Calculations on Ca_Rb in CsRbOsO₄ (I-4) (1 in 4) with CAM-B3LYP yield a calculated maximum gap around the Fermi energy of 3.272 eV, a calculated energy gap between occupied and unoccupied states of 1.607 eV, a net μ_spin per cell of 1 Bohr magnetons and a largest on-site spin moment of 0.121 Bohr magnetons.